DFT (r2SCAN) predicts that a K-for-Ba substitution (site 1 of 2) in trigonal Ba3 O9 Ru2 Sc1 (P3̄m1) (1-in-6 replacement) has a mean density of states in a window of roughly ±0.4 eV centred on EF of 0.447 states/eV per atom, a total spin moment per cell of 0.000 μ_B and a maximum local spin moment of 1.647 μ_B.
r2SCAN+rVV10 predicts that hexagonal Fe6 Ga1 Mn1 (P6̄m2) has a mean density of states in a window of roughly ±0.4 eV centred on EF of 0.671 states/eV per atom, a spin polarisation of the electronic states near the Fermi level of -50.63 % and a maximum local spin moment of 3.822 μ_B.
PET-OMat-S (machine-learned potential) gives orthorhombic Nb1 Ni1 Ta1 (Fmmm) a bulk modulus B of 194 GPa.
DFT (PBEsol) gives the (1 1 0) facet of tetragonal C1 Hf4 N3 (P4/mmm) (film 4.5 angstroms in thickness) a work function Φ of 2.98 eV.
DFT (r2SCAN) predicts that a Cl-for-S substitution in monoclinic Ga2 S1 Se1 Te1 (Cm) (1-in-6 replacement) has a substitution energy of 0.94 eV.
DFT (r2SCAN) gives the (1 1 0) facet of monoclinic Ge3 Ni2 O8 (C2/m) (film 4.9 angstroms in thickness) a maximum local spin moment of 1.626 μ_B.
BEEF-vdW gives tetragonal ordered Ag₂Te₀.₅Se₂.₅ (I4/m) a reflectivity at 589 nm of 56.21 %, a RI at 589 nm of 2.912, a k at 589 nm of 3.361, a RI at 193 nm of 1.102 and a k at 193 nm of 1.405.
DFT (LDA) gives the (1 0 0) facet of tetragonal magnesium sulfate (MgSO₄) (I4̄) (film 5.2 angstroms in thickness) a calculated band-gap energy of 5.41 eV.
DFT (r2SCAN) gives a Sb-for-Ti substitution in tetragonal Hf2 O8 Si1 Ti1 (I4̄m2) (1-in-4 replacement) a cell length a of 6.683 angstrom, a lattice parameter c of 6.246 angstrom, a ⟨dNN⟩ (dopant site, 4-fold coordination) of 1.945 angstrom and a ΔV/V (per-atom volumes) of 1.416 %.
hybrid DFT (HSE06) predicts that the (0 1 0) facet of monoclinic As4 Ga2 In3 Sb1 (Cm) (film 8.5 angstroms in thickness) has a calculated direct band gap of 1.573 eV.
DFT (PBEsol) gives a Ru-for-Be substitution in zinc-blende beryllium selenide (1-in-27 replacement) a total spin moment per cell of 2 μ_B and a maximum local spin moment of 1.077 μ_B.
MACE-MPA-0 (machine-learned potential) predicts that monoclinic Ba3 Cu1 Pd3 (C2/m) has a cell volume per atom of 29.4 Å3/atom.
DFT (PBEsol) gives an Au-for-Pt substitution (site 2 of 2) in triclinic As2 Pt1 Si3 (P1) (1-in-6 replacement) a substitution energy of 2.04 eV.
DFT (r2SCAN) predicts that the (112̄0) facet of rhombohedral Co3 Ni3 Pd2 (R3m) (film 6.4 angstroms in thickness) has a mean density of states in a window of roughly ±0.2 eV centred on EF of 0.844 states/eV per atom, a spin polarisation of the electronic states near the Fermi level of -63.39 % and a maximum local spin moment of 2.141 μ_B.
DFT (PBEsol) predicts that a vanadium-for-Nb substitution in tetragonal Mo7 Nb1 (P4/mmm) (1-in-4 replacement) has a substitution energy of -0.02 eV.
DFT (r2SCAN) gives a neutral Ga antisite on the Sr site in tetragonal Au1 Ga2 Rh1 Sr1 (P4/nmm) (30-site supercell) a mean outward NN displacement Δr around the defect of -0.009 angstrom and a maximum host-atom displacement of 0.178 angstrom.